Computed values

r²SCAN+rVV10 gives the (0001) surface of NdZnI (P-3m1) a work function of 4.4 eV.

r2SCAN gives the (100) surface of La2C2F (C2/c) a work function of 2.1 eV.

r2SCAN gives the (100) intermetallic TiIn surface (No. 123) a work function of 3.6 eV.

r2SCAN predicts that the (012) intermetallic Ca₂Au₅Zn₅ surface (No. 47) has a work function of 3.5 eV.

r2SCAN gives the (110) surface of iron manganese germanide (Fe₂MnGe) (No. 225) a work function of 4.4 eV.

r2SCAN gives the (100) intermetallic ScAl₂ surface (No. 65) a work function of 3.8 eV.

r2SCAN gives the (001) surface of Y2Hf2N3 (C2/m) a work function of 3.8 eV.

r2SCAN gives the (211) δ-NiIn surface (No. 221) (no spin) a work function of 4.5 eV.

r2SCAN predicts that the (11-20) surface of ThNi5 (P6/mmm) has a work function of 4.0 eV.

r2SCAN gives the (111) surface of Zr2Si (I4/mcm) a work function of 3.7 eV.

r²SCAN+rVV10 gives the (110) L12 ScRh₃ surface a work function of 4.3 eV.

r²SCAN+rVV10 gives the (0001) intermetallic BaSn₂ surface (No. 164) a work function of 1.7 eV.

r2SCAN predicts that the (303̄1) intermetallic YAgSn surface (No. 189) has a work function of 3.9 eV.

r²SCAN+rVV10 gives the (112̄1) intermetallic Sc₃Tc surface (No. 194) a work function of 3.3 eV.

r2SCAN predicts that the (113) surface of ZrPtGe2 (P4/nmm) has a work function of 4.3 eV.

r2SCAN predicts that the (311̄) ordered Hf₀.₅Ti₀.₅N surface (No. 12) has a work function of 2.3 eV.

r2SCAN gives the (117) intermetallic TcFe₄ surface (No. 69) a work function of 4.7 eV.

r²SCAN+rVV10 gives the (010) surface of silver tin selenide (AgSn₂Se₃) (No. 71) a work function of 4.5 eV.

r2SCAN predicts that the (112) surface of TaPt6Al (P4/mmm) has a work function of 5.4 eV.

r2SCAN gives the (110) γ′-Ni₃Al surface (No. 221) a work function of 4.3 eV.

r2SCAN gives the (211) intermetallic Li₄Ag₄In surface (No. 139) a work function of 3.6 eV.

r²SCAN+rVV10 gives the (112̄8) surface of lanthanum platinum telluride (La₄Pt₃Te) (No. 194) a work function of 3.0 eV.

r2SCAN predicts that the (211) intermetallic UPt₈ surface (No. 139) has a work function of 4.7 eV.

r2SCAN predicts that the (100) intermetallic CeCoAl surface (No. 12) (no spin) has a work function of 3.7 eV.

r2SCAN predicts that the (201) surface of platinum bismuth antimonide (PtBiSb) (No. 198) has a work function of 4.5 eV.

r2SCAN gives the (101̄3) intermetallic Mg₅NbRh₆ surface (No. 164) a work function of 3.6 eV.

r2SCAN gives the (321) surface of Nb6RuPd (Pm-3) a work function of 3.9 eV.

r2SCAN gives the (10-11) surface of ScPd5 (P6/mmm) a work function of 4.3 eV.

r2SCAN predicts that the (112̄2) intermetallic Ho₅Tl₃ surface (No. 193) has a work function of 3.4 eV.

r²SCAN+rVV10 predicts that the (201) surface of tantalum chromium boride (Ta₂CrB₂) (No. 127) (no spin) has a work function of 4.7 eV.

r2SCAN gives the (001) surface of tantalum ruthenium boride (TaRuB) (No. 51) a work function of 4.9 eV.

r2SCAN gives the (110) CsCl-type PdCu surface a work function of 5.0 eV.